Calculated properties

(110)-cut slab of B1-AlN (Fm-3m) with 10 cationic layers and vacuum on both sides, 2×2 in-plane cell, uptake of 2 H₂O per face per 46 Å² by r²SCAN+rVV10 (remark: not checked against measurements) -> surface stress along the 5.70 Å cell edge (tensile positive) -3.83 N/m, surface stress τ transverse to the 5.70 Å unit-cell edge (τ > 0 tensile) 6.39 N/m, surface shear stress magnitude along the 5.70 Å cell vector 0.00 N/m